Calculated properties

Q: What does HISS give for Cl substituting for Se (site 2 of 2) in Cu2CdSnSSe3 (space group Cm) (1 in 12)?
A: The theoretical gap between filled and empty levels is 0.707 eV, the net spin moment of the cell is 1 μB and the largest spin moment on one atom is 0.183 μB.

Task: estimate the SOGGA result for a neutral Fe vacancy in FePt4Ni3 (space group I4/mmm) (32-atom cell, from the pure elements) (remark: doubtful: it includes the strain energy of another functional's geometry).
Answer: defect formation energy 2.25 eV